Simulation summary

compound & case & theory & remark & change in adsorption energy from the clean surface (positive if weaker) [eV] \\
\hline
HI adsorbed on Ru(0001) already carrying 6.9 CH$_{3}$ adsorbates per square nanometre & 1.02 nm² cell & r²SCAN+rVV10//rev-vdW-DF2 & the same calculation in rev-vdW-DF2 missed its lab check on clean surfaces; an adsorbed state may be short-lived; it binds differently on the clean surface & 0.64 \\